First-principles data

Within SevenNet-l3i5 (machine-learned potential), Mg3HgZnS5 in R3m (+0.5% biaxial strain in the (11-20) plane) is found to have an E_strained − E_unstrained of 0.320 meV per atom and an average in-plane stress (tensile positive) of 0.441 GPa.
Within DFT (r2SCAN), barium molybdate(VI) in #88 (at 16 GPa) is found to have a conduction-band effective mass of 1.97 m_0.